Within DFT (PBEsol), interstitial hydrogen in an amorphous SiO2 stack between TaN(001) electrodes, enriched by 4.0 O per nm² (3.2 Å into the electrode, measured from interface 1, 8.0×10¹³/cm²) (remark: one site in one model) is found to have a Bader charge on H of -0.46 e.